formula  symmetry  method  density [g/cm³]  energy above competing phases [meV/atom]  cohesive energy [eV/atom]  experiment
SrO2  Pa-3, no. 205  r2SCAN meta-GGA  4.17  110  4.48  SrO2 (tetragonal, I4/mmm): density 4.78 g/cm³ (298 K)